DFT results

r2SCAN predicts that the Sc-Pd-In compound Sc3Pd2In3 [P-62m, #189] has a L* (CIELAB colour) of 79, a CIELAB a* of 0.00, a b* (CIELAB color) of 8 and a CIELAB chroma of 8.

r2SCAN gives the Mg-Ga compound MgGa [Pmma, #51] a minimum Mg–Ga interatomic distance of 2.88 Å.

r2SCAN gives NaH2PO4 [P21/c, #14] a me* of 0.52 mₑ.

r2SCAN gives strontium copper zirconium sulfide (Sr2CuZrS5) [Cmc21, #36] a Sr 4d partial density of states at the Fermi level per eV per Sr atom of 0.037, a Cu 3d partial density of states at the Fermi level per eV per Cu atom of 0.85, a Zr 4d partial density of states at the Fermi level per eV per Zr atom of 0.11 and a S 3p partial density of states at the Fermi level per eV per S atom of 0.41.